At the HSE06 hybrid DFT level, AlB2N3 [Cm] (at 8 GPa) shows a computed Eg of 3.93 eV.
According to HSE06+BSE, Li3MoO3F3 [R3, #146] (4.5 GPa) has a binding energy of the first direct exciton of 2.840 eV, a lowest dipole-allowed exciton energy of 4.177 eV and a refractive index n at 589 nm with electron-hole interaction of 1.823.
At the HSE06 hybrid DFT level, InGaSe2 [Cc, #9] shows a computed Eg of 1.25 eV.
According to PET-OMAD-S (machine-learned potential), Cu2HgSiSe4 [I-42m, #121] (biaxially strained by -3% in the (001) plane) (remark: without LO-TO splitting) has a maximum zone-center phonon frequency (no LO-TO splitting) of 417 cm^-1.
According to DFT (PBEsol), Ca3Ag2Zn2P4 [P-3m1, #164] has a bulk modulus B of 71 GPa.
At the DFT (PBEsol) level, V4GaGeC2 [P-6m2, #187] (remark: without LO-TO splitting) shows a maximum zone-center phonon frequency (no LO-TO splitting) of 711 cm^-1.
At the r2SCAN meta-GGA level, BaPdGe3 [I4mm, #107] (uniaxially strained by -2% along [110]) (remark: without LO-TO splitting) shows a maximum zone-center phonon frequency (no LO-TO splitting) of 206 cm^-1.
According to HSE06 hybrid DFT, Ba4SiGeS4Se4 [Pm, #6] has a computed Eg of 3.17 eV.
At the LDA (VWN) level, CoNi3Ag2 [P2/m, #10] shows a total magnetic moment per atom of 0.54 Bohr magnetons per atom.
According to BEEF-vdW, MoPAs [Cmc2_1, #36] (biaxially strained by -1.5% in the (001) plane) has an electronic density of states near the Fermi level (within about 0.2 eV) of 0.170 states/eV per atom, a strain energy per atom of 7.298 meV per atom and an avg. in-plane stress (+ = tension) of -4.806 GPa.
At the HSE06@PBE level, Cs2HgSnTe4 [I-42m] shows a computed Eg of 1.25 eV.
According to DFT-LDA, AuCu [Pm-3m, #221] (remark: doubtful: it includes the strain energy of another functional's geometry) has a relative energy vs. the I41/amd polymorph of -20.42 meV per atom.